Computed values

According to r²SCAN+rVV10 shifted to the HSE06 gap, Rb3VO2S2 (Fmm2) has a zero-frequency electronic refractive index of 1.90, an electronic dielectric constant of 3.59, a real part of the complex refractive index at 589 nm of 1.98, a zero-frequency electronic birefringence Δn(0) of 0.150, an optical anisotropy Δn (589 nm) of 0.230 and a νd of 13.
According to r²SCAN+U shifted to the HSE06 gap, MgMo2O5 (Cmcm) has a zero-frequency electronic refractive index of 2.20, an electronic dielectric constant of 4.85, a real part of the complex refractive index at 589 nm of 2.54, a zero-frequency electronic birefringence Δn(0) of 0.226, an optical anisotropy Δn (589 nm) of 0.580 and an E_onset (direct absorption, α = 1/μm) of 2.01 eV.
According to r²SCAN+rVV10 shifted to the HSE06 gap, Cs2SrThSe4 (P2/m) has a zero-frequency electronic refractive index of 2.19, an electronic dielectric constant of 4.81, a real part of the complex refractive index at 589 nm of 2.32, a zero-frequency electronic birefringence Δn(0) of 0.084, an optical anisotropy Δn (589 nm) of 0.109 and an E_onset (direct absorption, α = 1/μm) of 3.30 eV.
According to r²SCAN+rVV10 shifted to the HSE06 gap, CsBi (P21/c) has a zero-frequency electronic refractive index of 3.09, an electronic dielectric constant of 9.54, a real part of the complex refractive index at 589 nm of 3.43, a zero-frequency electronic birefringence Δn(0) of 0.749, an optical anisotropy Δn (589 nm) of 1.079 and an E_onset (direct absorption, α = 1/μm) of 0.85 eV.